Computed values

Formula  Space group  System  Functional  Remark  Fraction of bulk conductivity at the same constant scattering time
scandium trialuminide (Al<sub>3</sub>Sc)  Pm-3m  freestanding 0.47-nm-thick (111)-oriented thin film, at 300 K, for charge transport in the [10-1] direction in a slab of 2 atomic planes  DFT-r2SCAN  not checked against measurements  0.671